Computed values

Formula  Method  Closest I(ads)–Mo(surf) contact [Å]  d_C–H of the adsorbed species [Å]  d_C–I of the adsorbed species [Å]
CH3I adsorbed on Si-terminated Mo5Si3(110)  rev-vdW-DF2  2.79  1.09  2.21